rhombohedral indium gallium zinc oxide (#160), Zn diffusing interstitially, ion charge: 2, path: the easiest by r²SCAN on a learned potential's paths → migration barrier 0.47 eV
monoclinic GdY$_{15}$O$_{24}$ (#5) by r2SCAN → nearest neighbours (Y–O) 2.25 Å, nearest neighbours (Gd–O) 2.28 Å
HfZrO4 (Pc), Al on Hf's site next to La on Hf's site, an ordered alloy by r2SCAN (remark: the host may rearrange around Al_Hf–La_Hf(0)) → metastable transition level above valence band (0/-1) 0.92 eV
anti-K2NiF4-type K$_{4}$OBr$_{2}$, (110) surface plane, outermost layer half a layer of K, subsurface K$_{2}$OBr$_{2}$, from the bulk band edges by HSE06 → electron affinity 0.25 eV